Calculated properties

Crystal  Symmetry  Case  Theory  Result
Zr2NCl  P-6m2, hexagonal  -  DFT-LDA  density of states within about 0.2 eV of the Fermi energy 0.369 states/eV per atom; mean Fermi velocity ⟨vF⟩ 3.957 10⁵ m/s
TaVC2  P4/mmm  -  DFT (PBE)  density of states within about 0.2 eV of the Fermi energy 0.490 states/eV per atom; mean Fermi velocity ⟨vF⟩ 5.295 10⁵ m/s
Nb4BPSe2  P-3m1, trigonal  -  DFT (PBE)  density of states within about 0.2 eV of the Fermi energy 0.556 states/eV per atom
Sn2VS2Se4  Cm, monoclinic  +0.75% biaxial strain in the (001) plane  PBE+D3(BJ)  density of states within about 0.2 eV of the Fermi energy 0.512 states/eV per atom; near-EF spin polarization 60.92 %; max. atomic spin moment ms 1.171 μB; elastic strain energy 0.780 meV atom⁻¹; mean in-plane stress (negative in compression) 0.790 GPa